First-principles data

1. PbSn₃Se₄ [No. 6]: r²SCAN+rVV10 lattice constant a 6.353 Å, lattice constant b 4.256 Å, lattice constant c 8.667 Å, density 6.714 g/cm³, mean distance to the nearest neighbour 2.742 Å, mean distance from Se to its nearest neighbour 2.741 Å
2. Ag₂Te₂S [No. 2], Te-site Se (next to 3 Ag and 1 Te), 1 out of 12: DFT (r2SCAN) lattice constant a 4.316 Å, lattice constant b 7.246 Å, lattice constant c 8.895 Å, mean distance from the doped site to its 4 nearest neighbours 2.709 Å, change in volume per atom -1.279 %
3. scheelite-type YVO4 [I41/a], Bi substituting for Y, 12.5% Bi: hybrid DFT (HSE06) lattice constant a 5.027 Å, lattice constant c 11.26 Å, mean distance from the doped site to its 8 nearest neighbours 2.429 Å, change in volume per atom 0.965 %
4. InAu₂Bi [No. 59]: DFT (r2SCAN) lattice constant a 4.405 Å, lattice constant b 5.556 Å, lattice constant c 7.860 Å
5. Ti₂TaNbC₄ [No. 99]: DFT (r2SCAN) lattice constant a 3.119 Å, lattice constant c 8.807 Å, density 8.092 g/cm³, mean distance to the nearest neighbour 2.148 Å, shortest distance between two atoms 2.108 Å
6. Ge2As2Te5 [P-3m1], Sb substituting for Ge, 12.5% Sb: r²SCAN+rVV10 lattice constant a 4.122 Å, lattice constant c 16.93 Å, mean distance from the doped site to its 6 nearest neighbours 3.025 Å, change in volume per atom 1.029 %
7. ordered Ga₀.₂₅Al₀.₇₅As [No. 121]: DFT (r2SCAN) lattice constant a 5.678 Å, lattice constant c 11.34 Å
8. Pb₈S₃Se₃Te₂ [No. 6], Pb-site Sn (site 1 of 8), 1 out of 16: DFT (r2SCAN) lattice constant a 7.550 Å, lattice constant b 4.381 Å, lattice constant c 14.61 Å, mean distance from the doped site to its 6 nearest neighbours 3.050 Å, change in volume per atom 0.603 %